DFT results

C14H9Cl2N3O3S (P-1); r2SCAN+rVV10; nearest neighbours (H–N) 1.01 Å; nearest neighbours (C–H) 1.08 Å; nearest neighbours (C–O) 1.23 Å; nearest neighbours (O–N) 1.23 Å; nearest neighbours (C–N) 1.34 Å; nearest neighbours (C–C) 1.38 Å
La2Ni5Ga4 (Fmmm); r2SCAN; nearest neighbours (Ni–Ga) 2.38 Å; nearest neighbours (La–Ga) 3.12 Å
Ca4Rh7Sn6 (Im-3m); r2SCAN; nearest neighbours (Rh–Sn) 2.70 Å; nearest neighbours (Ca–Rh) 3.10 Å
Co2Ti3W(PO4)6 (R3); r2SCAN+U; nearest neighbours (P–O) 1.50 Å; nearest neighbours (Ti–O) 1.86 Å; nearest neighbours (W–O) 2.07 Å; nearest neighbours (Co–O) 2.14 Å
Nb3BAs (Cmcm); r2SCAN; nearest neighbours (Nb–B) 2.20 Å; nearest neighbours (Nb–As) 2.61 Å
Cu2SnCl6 (R3); r2SCAN+rVV10; nearest neighbours (Cu–Cl) 2.22 Å; nearest neighbours (Sn–Cl) 2.48 Å
Hf5Zr (P-62m); r2SCAN; nearest neighbours (Hf–Hf) 3.13 Å; nearest neighbours (Hf–Zr) 3.15 Å
Nb2AuIn (I4/mmm); r2SCAN; nearest neighbours (Au–In) 2.84 Å; nearest neighbours (Nb–Nb) 2.84 Å
NaCoGaF6 (P-31c); r2SCAN+U; nearest neighbours (Ga–F) 1.90 Å; nearest neighbours (Co–F) 2.05 Å; nearest neighbours (Na–F) 2.31 Å
Pb2VO(AsO4)2 (P21/c); r2SCAN+U; nearest neighbours (V–O) 1.65 Å; nearest neighbours (As–O) 1.66 Å; nearest neighbours (Pb–O) 2.46 Å
BaAuIn3 (I4mm); r2SCAN; nearest neighbours (Au–In) 2.74 Å; nearest neighbours (Ba–In) 3.64 Å
Ti2PdPt (P4/mmm); r2SCAN; nearest neighbours (Ti–Pd) 2.78 Å; nearest neighbours (Ti–Pt) 2.78 Å
Pd5Au2Al (I4/mmm); r2SCAN; nearest neighbours (Pd–Al) 2.69 Å; nearest neighbours (Pd–Pd) 2.69 Å; nearest neighbours (Au–Au) 2.82 Å
K2YInCl6 (R3); r2SCAN+rVV10; nearest neighbours (Y–Cl) 2.63 Å; nearest neighbours (In–Cl) 3.03 Å; nearest neighbours (K–Cl) 3.06 Å
Mg5ZnIn2 (I4/mmm); r2SCAN; nearest neighbours (Mg–Mg) 3.04 Å; nearest neighbours (Mg–Zn) 3.04 Å; nearest neighbours (In–In) 3.14 Å
Zr6CrBi2 (P-62m); r2SCAN; nearest neighbours (Zr–Cr) 2.69 Å; nearest neighbours (Zr–Bi) 3.06 Å